Simulation summary

transition-state theory on r²SCAN+rVV10 gives the reaction Si-H + HF → Si-F + H2 of one molecule with one Si-H bond in hydrogenated amorphous silicon, with 10% H (modelled as H12Si108) (at one 1.49 Å bond picked for a low transition state, with the attacked Si bonded to H at 1.49, H at 1.49, Si at 2.30 and Si at 2.30 Å, and the leaving H to Si at 1.49 Å, the 2nd of 2 such) (remark: not checked against measurements; a learned potential made the glass; other bonds change too; some cells of the glass have a lower form; the highest of 2 saddles; no tunnelling or back reaction) a common logarithm of the rate per bond in s⁻¹ at sorption equilibrium with 1 bar of gas at 400 °C of -2.0 and a common logarithm of the rate per bond in s⁻¹ at sorption equilibrium with 1 bar of gas at 900 °C of 1.3.